DFT-HSE06 predicts that Tc on In's site in bixbyite In2O3 [Ia-3] (on the In site with 6 O neighbours at a mean 2.19 Å, net spin 1 μB at charge +3 and 2 μB at charge +2) (remark: the host also self-traps holes; such barriers missed their lab check, and real ones can be far lower) has an E_b,p (classical, CC diagram, q = +2 before capture) of 0.01 eV and a Marcus hole-capture barrier, q = +2 of 0.01 eV.
r2SCAN on r2SCAN+rVV10 geometries predicts that the adsorbed product of the step GeH4 → GeH3* + H* on uncovered (111) face of aluminum (areal coverage of 0.91 per square nanometer) (remark: the product may have lower forms) has a WF after adsorption of 4.42 eV.
r2SCAN on r2SCAN+rVV10 geometries gives a surface O atom (bonded to 2 Hf; 0.8 Å below the adsorbate-free surface's top heavy atom) beside reacted hexafluorobutadiene (turned into C4HF6 (with H from the slab, on Hf and O)) on hydroxylated monoclinic HfO2(001), with 7.6 bridging OH per nm² (coverage 0.95 per nm²) (remark: other products may be lower) a Q_Bader of O (ground state) of -1.26 e and a final-state partial charge on O from Bader analysis, including the charge of the core hole of -0.76 e.
optB88-vdW//rev-vdW-DF2 predicts that CN-covered Al/Ru-terminated RuAl(110) (slab area 1.01 × 10⁻¹⁴ cm² per cell) (remark: not checked against measurements) has a ΔE_f per adsorbate at θ = 1.0 nm⁻² (ref. CH4(g), NH3(g), H2(g)) of 1.71 eV, a ΔE_f per adsorbate at θ = 3.0 nm⁻² (ref. CH4(g), NH3(g), H2(g)) of 1.74 eV, a ΔE_f per adsorbate at θ = 3.9 nm⁻² (ref. CH4(g), NH3(g), H2(g)) of 1.73 eV, a ΔE_f per adsorbate at θ = 5.9 nm⁻² (ref. CH4(g), NH3(g), H2(g)) of 1.82 eV, a ΔE_f per adsorbate at θ = 7.9 nm⁻² (ref. CH4(g), NH3(g), H2(g)) of 1.89 eV and a ΔE_f per adsorbate at θ = 9.9 nm⁻² (ref. CH4(g), NH3(g), H2(g)) of 2.29 eV.
DFT-r2SCAN gives an O atom (bonded to 2 In and 2 Zn; 3.85 Å from the defect) at interstitial H (charge -1; as H on metal; nearest metals Zn at 1.6 Å, Zn at 1.9 Å, Zn at 2.7 Å, Ga at 2.9 Å and Zn at 3.3 Å) in a-InGaZnO (In:Ga:Zn = 1:3:6) (remark: such values missed their lab check; a learned potential made the glass; usually not the lowest form at this charge; includes a lasting rearrangement of the glass; the sign means little, as η is near 1) an electric quadrupole coupling constant C_Q of the O-17 nucleus of 1.84 MHz and an asymmetry parameter of the nuclear quadrupole interaction of 0.99.
ωB97X-D3(BJ) gives the gas-phase silylation Co(CH2CHCH2)(CO)3 + Si2Cl6 → Co(SiCl3)(CO)3 + SiCl3CH2CHCH2 an activation entropy at 298 K and 1 bar relative to the separated reactants on the singlet surface of -212.7 J/(mol K) and a zero-point energy correction to the activation enthalpy from separated reactants (singlet pathway) of 3.9 kJ/mol.
r2SCAN+rVV10 with HSE06 band edges predicts that a ruthenium atom occupying a gallium lattice site (RuGa) in ordered Ga0.5Al0.5Sb [P-4m2] (alloy with an ordered atomic arrangement) has an upper limit of the stable charge-state range of 1 e and a lowest stable defect charge state of -1 e.
HSE06-D3(BJ)//r2SCAN+rVV10 gives the reaction I* + H* → HI(g) (recombinative desorption) at facing atoms of two dimer rows (Ge-I and Ge-H) on H-terminated Ge(001)-(2×1) except at the reaction site (slab model with a 2.56 nm² lateral cell) (remark: not checked against measurements) a reaction energy including product desorption of 2.85 eV.
r2SCAN+rVV10 predicts that a surface Ga atom (bonded to 3 O, and to O of the adsorbate; 0.4 Å below the adsorbate-free surface's top heavy atom) beside intact adsorbed HCOOH on clean (010) surface of β-Ga2O3 (areal coverage of 0.73 per square nanometer) (remark: the surface is metastable, as it has a lower form; at best metastable, as a reacted form is lower; a bond of the surface opens) has a minimum Ga–O bond length of 1.77 angstrom, a maximum Ga–O bond length of 1.94 angstrom and a d(Ga–O_ads) of 1.86 angstrom.
DD-r2SCAN + one-dimensional multiphonon theory with HSE06 coupling gives an iridium atom occupying a zirconium lattice site (IrZr) in monoclinic zirconium oxide (net magnetization 3 μB (q = +2), 2 μB (q = +1)) (remark: the spin is unsure; the carrier changes its orbital on the way; the host also self-traps holes; such values missed their lab check badly, and real capture can be far faster) a hole capture cross section by direct multiphonon emission at room temperature for the defect in charge state +1 of 4.9e-20 cm².
PBEsol on HSE06 geometries gives Pd on Si's site in 4H-SiC [P63mc] (4H polytype, charge +1, spin 1/2, on the hexagonal site of Si, about C3v symmetry, nucleus: C with 4 Si at 1.88 to 1.89 Å, 2.95 Å from the atom with the most spin, mean of 3 alike) an isotropic HFCC for ¹³C of 7.97 MHz, a ¹³C anisotropic hyperfine parameter b (A∥ = a + 2b) of 2.60 MHz and a spin density integrated over the atom's Voronoi cell of 0.024 electrons.
BEEF-vdW on rev-vdW-DF2 geometries predicts that an ordered monolayer of the thiol C8H18S (R-SH → RS* + H*, R = octyl, H* on a surface anion) on bare rutile GeO2(110) (coverage 3.74 molecules nm⁻², 2 per surface cell) (remark: this kind of calculation missed its lab check; sensitive to the slab's thickness; such changes were mostly too negative) has a surface-dipole contribution to the work function change on coating (vacuum-level step, no band bending) of -1.78 eV.
r2SCAN+rVV10 gives the reaction Si-N + H2S → Si-SH + H-N of one molecule with one Si-N bond in amorphous Si2N2O (at one 1.73 Å bond picked as typical, with the attacked Si bonded to 1 O and 3 N, and the leaving N to 3 Si at angles of 108° and 111° to the bond, at the transition state) (remark: a learned potential made the glass; the attacked bond doesn't fully break) an imaginary normal-mode frequency with the remainder of the glass matrix immobilized of 1335 cm⁻¹, a Si(attacked)–N(leaving) distance of 1.85 angstrom, a distance of the molecule's sulfur atom from the attacked silicon atom of 2.26 angstrom, a distance between the S of the molecule and the transferred H of 1.80 angstrom and an interatomic distance between the departing N and the migrating H of 1.34 angstrom.
HSE06-D3(BJ)//r2SCAN+rVV10 gives the reaction O-H* + SiH3(NiPr2) → O-SiH3* + HNiPr2 (first ligand exchange) on wurtzite-phase ZnO(10-10) carrying 3.0 terminal OH/nm², 3.0 bridging OH/nm² and 3.0 H2O/nm² (slab model with a 1.34 nm² lateral cell) (remark: not checked against measurements) an adsorption energy before reaction (negative if bound) of -0.70 eV, an energy change on going from the separated reactants to the separated products of -0.22 eV, a reaction energy for the lowest-energy site found, between separated reactants and separated products of -0.79 eV, an E(adsorbed products) − E(separated reactants), before desorption of -0.95 eV and a product desorption energy of 0.73 eV.
r2SCAN with semicore states predicts that a Zn atom (bonded to 4 O at 1.86 to 2.04 Å) in a-InGaZnO (In:Ga:Zn = 4:1:1) (no defects, quench #6) (remark: such values missed their lab check; a learned potential made the glass) has a ⁶⁷Zn quadrupole coupling constant (C_Q) of -27.4 MHz.
rev-vdW-DF2 gives an ordered monolayer of the alcohol C8H18O (R-OH → RO* + H*, R = octyl, H* on a surface anion) on bare MgO(100) (3.79 molecules per nm², 1 per cell) (remark: this kind of calculation missed its lab check; such tilts were far too large; protons moved, so the layer isn't quite the equation's product) an off-normal tilt of the molecular chains of 49 degrees.